{"formula": "orthorhombic titanium disilicide", "sg": "Fddd, #70", "case": "silicon atoms randomly occupying titanium lattice sites, defect-to-lattice-site ratio 11.9:100, corresponding to 36% of the titanium positions", "xc": "PBEsol", "remark": "the lattice partly rebuilt itself on relaxing; a cell changed shape, which a film might not allow; not fully relaxed", "minimum Ti–Ti nearest-neighbor distance [angstrom]": 2.97, "minimum interatomic distance r_min for Ti-Si pairs [angstrom]": 2.47, "minimum Si–Si nearest-neighbor distance [angstrom]": 2.32}
{"formula": "tetragonal titanium trialuminide", "sg": "I4/mmm, #139", "case": "aluminum atoms randomly occupying titanium lattice sites, D0₂₂-type, defect concentration 12% on the titanium sublattice, 3.1 per 100 sites overall", "xc": "PBEsol", "minimum Ti–Ti nearest-neighbor distance [angstrom]": 3.76, "minimum interatomic distance r_min for Ti-Al pairs [angstrom]": 2.67, "minimum Al–Al nearest-neighbor distance [angstrom]": 2.68}